formula & space group & case & functional & remark & result \\
\hline
bare AlN(10-10) & - & band of the antisymmetric deformation of CH3 bonded to N (mixed with the umbrella of CH3 bonded to N; 17 modes per cell) at the reacting site after the step Hf(NMe2)4 → Hf(NMe2)3* + NMe2*, 0.9 nm² cell & HSE06-D3(BJ) & not checked against measurements; this method's intensities are noisy here, and weak ones by twofold or more; the product may have lower forms & surface-normal component of the infrared intensity per cell 26 km/mol \\
amorphous In-Ga oxide (In:Ga = 1:1) & - & O atom (bonded to 4 In at 2.16 to 2.27 Å), defect-free, quenched sample 8 & LAK on r2SCAN geometries & such values missed their lab check; a learned potential made the glass & oxygen-17 quadrupolar coupling C_Q 2.53 MHz \\
the reaction CH3CH(CH3)OH* → CH3CH(CH2)OH* + H* on Ru(0001) precovered with 2.5 acac per nm² & - & 1.59 nm² cell, acac: acetylacetonate & rev-vdW-DF2 & this method missed its lab check on clean surfaces' barriers; the clean surface's cell may differ in width & ΔEa,app (covered − clean), with gas-phase reference states 0.38 eV \\
zirconium carbide & Fm-3m & W impurity, element-rich limits at μi = μi(pure element) or where a vacancy formation energy reaches zero, other compounds neglected & PBEsol on r2SCAN geometries & the same calculation in r2SCAN missed its lab check; this route is in doubt & activation energy for Zr-vacancy-mediated diffusion at equilibrium under Zr-rich conditions, referenced to the most stable site 12.87 eV; Q (V_Zr mechanism, equilibrium, C-rich, from the most stable site) 11.90 eV \\
niobium (110) surface, bare before adsorption, with 3.3 × 10¹⁴ H atoms/cm² adsorbed & - & 0.92 nm² supercell & r2SCAN+rVV10 & - & N_broken (back bonds, per cell) 0 \\
bare p(2×2)-reconstructed Si(100) with tilted dimers & - & reaction H2O → OH* + H* (dissociative adsorption), cell area 1.18 nm² & r2SCAN+rVV10 & this method missed its lab check on barriers; the path was followed in a higher electronic state & barrier height ΔE‡ referenced to the adsorbed reactant state 0.29 eV; TS energy relative to isolated reactants -0.66 eV; reverse barrier 1.97 eV \\
hydroxylated α-cristobalite SiO2(101) (single silanols, 4.9 OH/nm²) & - & band of the rock of CH3 bonded to N (mixed with the antisymmetric N-C stretch of CH3 bonded to N; the 2nd highest in wavenumber of 3 such; 8 modes per cell) at the reacting site before the step O-Mo(NMe2)3* → O-MoH(NMe2)2* + MeN=CH2 (earlier: Mo(NMe2)4 binds at O-H and loses NMe2 as HNMe2), 1.6 nm² surface cell & PBEsol & not checked against measurements & surface-normal component of the infrared intensity per cell 38 km/mol \\
interstitially incorporated Ca in amorphous Zr2Al2O7 & - & Fermi level in the centre of the gap & DD-PBE0 on r2SCAN geometries & not checked against measurements; a learned potential made the glass & energetically favoured charge state 2 e \\
gas-phase dissociative ionization e⁻ + Y(NH2)(NEtMe)2 → Y(NH2)(NEtMe) + NEtMe⁺ (rearranged) + 2 e⁻ & - & - & PBE0-D3(BJ)//ωB97X-D3(BJ) & not checked against measurements & thermodynamic threshold energy at 0 K 8.66 eV \\
C on Si's site near the interface of nitrided SiO2 on the polar faces of 4H-SiC & - & 1.1 Å into the 4H-SiC from interface 2, the C face, (000-1), of 4H-SiC against nitrided SiO2, at a site bonded to 2 C + 2 N & HISS & one site in one model; includes a wider rearrangement of the stack; the same calculation in HSE06 missed its lab check & effective correlation energy U (negative for negative-U behavior), charge state -1 0.96 eV \\
HfO2 (polar orthorhombic, No. 29) doped with Sc and W on 12.5% and 6.25% of the cation sites respectively & - & fully relaxed (zero stress), one Hf26Sc4W2O64 SQS realization, single ferroelectric domain, Voigt axes 1 ∥ long lattice vector and 3 ∥ P counted from fluorite & r2SCAN & not checked against measurements & stress-form piezoelectric constant (e33) -1.55 C m⁻²; stress-form piezoelectric constant (e31) -2.59 C m⁻²; stress-form piezoelectric constant (e32) -1.73 C m⁻²; stress-form piezoelectric constant (e15) -0.47 C m⁻²; stress-form piezoelectric constant (e24) 0.53 C m⁻² \\
rearranged form of amorphous HfO2 with F, then modified (O replaced by 2 F: 0.8 per nm²) & - & recoil ejection of HfF from the surface, collective outward surface-normal kick of HfF, 2 Hf-O and 5 Hf-F substrate bonds, Hf 1.77 Å below the highest atom, 1.19 nm² cell, 0 K & HSE06 on r2SCAN geometries & not checked against measurements; a learned potential made the glass & frozen-geometry removal energy E_rem of neutral HfF 21.31 eV \\